Simulation summary

Calculations on YbAgGe [P-62m] with r²SCAN yield a wavelength of the dip in R(λ) of 740 nm and a reflectivity at the dip wavelength of 37 %. Calculations on NaSc5Te8 [C2/m] with r²SCAN+rVV10 yield a Sc 3d orbital occupancy per atom of 1.7, a centroid of the occupied Sc 3d PDOS (E_VBM = 0) of -2.38 eV, a Te 5s orbital occupancy per atom of 1.8, a centroid of the occupied Te 5s PDOS (E_VBM = 0) of -10.87 eV, a Te 5p orbital occupancy per atom of 4.7 and a centroid of the occupied Te 5p PDOS (E_VBM = 0) of -2.44 eV. Calculations on Al2VF9 [P-3m1] with r²SCAN+U yield an average Bader volume per Al atom of 3.0 Å³, an average Bader volume per V atom of 7.6 Å³ and an average Bader volume per F atom of 14.3 Å³. With r²SCAN, we obtain for TiV2Al [F-43m] an imaginary dielectric function ε_2 (interband only) at 0.5 eV of 17, an imaginary dielectric function ε_2 (interband only) at 0.75 eV of 16, an imaginary dielectric function ε_2 (interband only) at 1 eV of 24, an imaginary dielectric function ε_2 (interband only) at 1.25 eV of 41, an imaginary dielectric function ε_2 (interband only) at 1.5 eV of 32 and an imaginary dielectric function ε_2 (interband only) at 2 eV of 20.